Calculated properties

When AlH(CH3)2* dissociation to Al(CH3)2* + H* on the RuAl(110) surface exposing both Al and Ru is calculated with optB88-vdW//rev-vdW-DF2 (remark: this method puts whole depositions too far uphill), the reaction energy at infinite separation of the adsorbed species is -0.07 eV.
We ran rev-vdW-DF2 on CoH(PF3)4* dissociation into CoH(PF3)3* and PF3* on the Co/Si-terminated CoSi2(110) surface (remark: this method puts whole depositions too far uphill) and found that its reaction energy at infinite separation of the adsorbed species is -2.35 eV.
When SiFCH3* → SiCH3* + F* on Si-terminated ZrSi2(021) (c < a < b) is calculated with RPBE//rev-vdW-DF2 (remark: not checked against measurements), the reaction energy at infinite separation of the adsorbed species is -0.24 eV.
We ran optB88-vdW//rev-vdW-DF2 on dissociation of adsorbed Al(dmap)Cl2 into adsorbed AlCl2 and adsorbed dmap on Al-terminated NiAl(100) (dmap: 1-dimethylamino-2-propoxide) (remark: this method puts whole depositions too far uphill) and found that its reaction energy at infinite separation of the adsorbed species is 0.23 eV.
When the reaction H2O* + Cl* → HCl* + OH* on Mo(321) precovered with 7.2 Cl per nm² (1.11 nm² cell) is calculated with r2SCAN+rVV10//rev-vdW-DF2 (remark: not checked against measurements), the reaction energy at infinite separation of the adsorbed species is 0.86 eV.
When the reaction Hf(N(CH3)2)2Cp(NH)* → Hf(N(CH3)2)2(Cp)* + NH* on Hf/N-terminated HfN(100) is calculated with r2SCAN+rVV10//rev-vdW-DF2 (remark: this method puts whole depositions too far uphill), the reaction energy at infinite separation of the adsorbed species is 1.53 eV.
We ran ωB97M-V//r2SCAN+rVV10 with a CCSD(T) cluster correction on the etch step (*C)2(*CH)CH + H(g) → (*C)2CH2 + *CH• (H• breaking the C-C dimer bond) on diamond(100)-(2×1):H, one H on each dimer atom (1.01 nm² cell) (remark: not checked against measurements) and found that its reaction energy from the separated reactants to the product is -0.59 eV.
We ran rev-vdW-DF2 on the reaction Al(CH3CH(CH2)CH3)2(Cp)* → Al(CH3CH(CH2)CH3)2* + (Cp)* on Al-terminated D023-ZrAl3(110) (remark: this method puts whole depositions too far uphill) and found that its reaction energy at infinite separation of the adsorbed species is -0.59 eV.
When the reaction B-N + HBr → B-Br + H-N of one molecule with one B-N bond in amorphous SiBCN with 8 at.% H (Si28B24N54C8H10 model) (at one 1.44 Å bond picked as typical, with the attacked B bonded to 2 N and 1 C, and the leaving N to 2 B and 1 Si at angles of 98° and 129° to the bond) is calculated with PBE0-D3(BJ) on r2SCAN+rVV10 geometries (remark: the same calculation in r2SCAN+rVV10 missed its lab check on reaction energies; the glass is a bond-switching model; this glass's gap and easiest reactions may be those of defects; the attacked bond doesn't fully break), the energy change on reaction, starting from the free gas and the gas-free glass (negative when favoured) is 0.04 eV.
We ran RPBE//r2SCAN+rVV10 on the etch step (*Ge)3GeH + Cl2(g) → (*Ge)2GeHCl + *GeCl (Cl2 breaking the Ge-Ge back bond) on H-terminated Ge(111) (one H per surface Ge atom) (1.25 nm² cell) (remark: not checked against measurements; a ligand bridges two atoms, which the equation doesn't show; other bonds change too) and found that its reaction energy from separated reactants to product is -0.28 eV.
We ran rev-vdW-DF2 on the reaction Ta(NH2)I3* + H* → Ta(NH2)I2* + HI* on N-terminated ε-TaN(10-11) (remark: this method puts whole depositions too far uphill) and found that its reaction energy at infinite separation of the adsorbed species is 2.01 eV.
When chlorine transfer to the surface (SiCl4* → SiCl3* + Cl*) on Si-terminated NiSi2(111) with an initial Si adatom density of 13.0 nm⁻² (1.15 nm² cell) is calculated with RPBE//rev-vdW-DF2 (remark: not checked against measurements; the surface itself rearranges), the reaction energy at infinite separation of the adsorbed species is -0.99 eV.
When the etch step (*N)3SiF + Cl(g) → (*N)2SiClF + *N• (Cl• breaking the Si-N back bond, from the Si side) on a-Si3N4 (4.3 F nm⁻², 4.3 NH nm⁻²) (at a site with one Si that starts bonded to F at 1.58, N at 1.73, N at 1.77 and N at 1.80 Å, whose 1.80 Å bond breaks, 1.16 nm² cell) is calculated with r2SCAN+rVV10 (remark: not checked against measurements; its edge-sharing tetrahedra may be unusually reactive; one patch of a glass that a learned potential made; one site of one small amorphous model; the surface is metastable, as it has a lower form; without the halogen atom's spin-orbit coupling), the reaction energy from separated reactants to product is -1.41 eV.
We ran rev-vdW-DF2 on ring opening of adsorbed cyclo[C(CHCH)CHCHCHCH] to CHCHCHCHCCHCH* on Rh(100) (remark: not checked against measurements) and found that its reaction energy at infinite separation of the adsorbed species is 0.38 eV.
We ran rev-vdW-DF2 on Si2H6* → SiH3SiH2* + H* on Ru/Si-terminated CsCl-type RuSi(110) with 7.2 Cl/nm² preadsorbed (0.97 nm² cell) (remark: not checked against measurements; the surface itself rearranges; the layer rearranges into a higher form than its reference, and a lower one may exist; an adsorbate has partly split) and found that its reaction energy at infinite separation of the adsorbed species is 0.42 eV.
When the reaction Si-O + H2 → Si-H + H-O of one molecule with one Si-O bond in BSG dielectric containing four boron atoms per 15 silicon atoms (represented by Si30B8O72) (lowest found in a search over such bonds) is calculated with r2SCAN+rVV10 (remark: this method missed its lab check on reaction energies; the glass is a bond-switching model), the energy change on reaction, starting from the free gas and the gas-free glass (negative when favoured) is 0.51 eV.
We ran HSE06-D3(BJ)//r2SCAN+rVV10 with a ωB97M-V cluster correction on the reaction SnCl4(g) → SnCl3* + Cl* (dissociative adsorption; SnCl3 goes to the Sn atom and Cl to the Ge atom) at neighbouring atoms of two dimers in one row (bare Ge and bare Sn) on otherwise H-covered Ge(001)-2×1 (2.56 nm² cell) (remark: not checked against measurements) and found that its reaction energy relative to the separated reactants is -2.79 eV.
We ran r2SCAN on r2SCAN+rVV10 geometries on the reaction S-S + NH3 → S-NH2 + H-S of one molecule with one S-S bond in amorphous GeS2 (at one 2.05 Å bond picked for a low transition state and for a low product, with the attacked S bonded to 1 S and 1 Ge, and the leaving S to 1 S and 1 Ge at an angle of 104° to the bond) (remark: the same calculation in r2SCAN+rVV10 missed its lab check on reaction energies; a learned potential made the glass; other bonds change too) and found that its energy change on reaction, starting from the free gas and the gas-free glass (negative when favoured) is -0.22 eV.
We ran HSE06-D3(BJ)//r2SCAN+rVV10 on the reaction AsH3(g) → AsH2* + H* (dissociative adsorption) at two atoms of one trimer (bare As and bare As) on clean InAs(111)B-2×2 (1.92 nm² cell) (remark: not checked against measurements; other bonds change too) and found that its reaction energy relative to the separated reactants is 1.00 eV.
We ran optB88-vdW//rev-vdW-DF2 on the surface reaction HCOOH* → COOH* + H* over Ir(111) at a Me-amd coverage of 2.5 per nm² (1.61 nm² cell, Me-amd: N,N'-dimethylacetamidinate) (remark: not checked against measurements) and found that its reaction energy at infinite separation of the adsorbed species is -0.45 eV.
We ran rev-vdW-DF2 on CH3CH2CH2CH3* → CH3CH2CH2CH2* + H* on Al/Cu-terminated θ-CuAl2(101) (remark: not checked against measurements) and found that its reaction energy at infinite separation of the adsorbed species is 0.19 eV.
We ran RPBE//r2SCAN+rVV10 on the reaction B(CH3)3(g) → B(CH3)2* + CH3* (dissociative adsorption) at two neighbouring top atoms (bare C and bare C) on otherwise H-covered 4H-SiC(000-1) (0.98 nm² cell) (remark: not checked against measurements) and found that its reaction energy relative to the separated reactants is -2.34 eV.
We ran rev-vdW-DF2//r2SCAN+rVV10 on the etch step *RuCl3 + *Cl → RuCl4(g) (the Ru is an adatom, and takes Cl from the terrace) on Ru(10-10) with 1.1 Cl per nm² on its terrace (0.92 nm² cell) (remark: not checked against measurements; a structure isn't fully relaxed; its electronic state is in doubt; r2SCAN+rVV10's magnetism here may be an artefact; the open-shell product is less sure) and found that its reaction energy with the separated products as the final state is 8.19 eV and its desorption energy of the gaseous reaction product is 7.64 eV.
When the reaction Al-O + HBr → Al-Br + H-O of one molecule with one Al-O bond in Al2SiO5 in the amorphous state (at one 2.09 Å bond picked for a low transition state, with the attacked Al bonded to 5 O, and the leaving O to 1 Si and 2 Al at angles of 92° and 132° to the bond) is calculated with r2SCAN+rVV10 (remark: this method missed its lab check on reaction energies; a learned potential made the glass; the search is unsure in glasses with a metal), the energy change on reaction, starting from the free gas and the gas-free glass (negative when favoured) is -0.31 eV.